Simulation summary

Calculations on CuZr (space group Pm-3m) (-1% uniaxial strain along [110]) with EAM (force field) yield an E<sub>strain</sub> of 0.893 meV per atom and a uniaxial tensile stress (negative in compression) of -1.714 GPa. Calculations on ordered Sc<sub>0.25</sub>Al<sub>0.75</sub>N (space group Pm-3m, #221) (+2% axial strain in the [110] direction) with GGA-PBEsol yield an E<sub>strain</sub> of 5.130 meV per atom and a uniaxial tensile stress (negative in compression) of 8.945 GPa. With MACE-MPA-0 (machine-learned potential), we obtain for MgNb2O6 (space group P42/mnm) (-1% biaxial strain in the (001) plane) an E<sub>strain</sub> of 2.097 meV per atom and an average in-plane stress (σ<sub>xx</sub> + σ<sub>yy</sub>)/2 (tensile > 0) of -2.847 GPa. Calculations on CdHgSeTe (space group P3m1) (-1.5% uniaxial strain along [0001], other dimensions held) with r²SCAN yield an E<sub>strain</sub> of 1.863 meV per atom and a uniaxial tensile stress (negative in compression) of -1.119 GPa. With HSE03, we obtain for sodium manganese dioxide (space group P-1, #2) (+0.5% axial strain in the [001] direction) (remark: doubtful: it includes the strain energy of another functional's geometry) an E<sub>strain</sub> of 0.534 meV per atom. Calculations on Zn5Se4Te (space group I-4m2) (+1% biaxial strain in the (100) plane) with GGA-PBE yield an E<sub>strain</sub> of 1.450 meV per atom and an average in-plane stress (σ<sub>xx</sub> + σ<sub>yy</sub>)/2 (tensile > 0) of 1.025 GPa. Calculations on Pb<sub>7</sub>SSe<sub>3</sub>Te<sub>3</sub> (space group Cm, #8) ([100], [010] shear strain component = +4.5%) with LDA (remark: doubtful: the cells may differ in a second way, such as a distortion that only some of them made, so their differences needn't come from the stated change) yield an E<sub>strain</sub> of 0.985 meV per atom and a σ<sub>shear</sub> of 0.633 GPa. With r²SCAN, we obtain for the Pd-Au-Pb compound PdAuPb<sub>4</sub> (space group I422, #97) (under biaxial strain of +1.2% in the (001) plane) (remark: doubtful) an E<sub>strain</sub> of 1.721 meV per atom.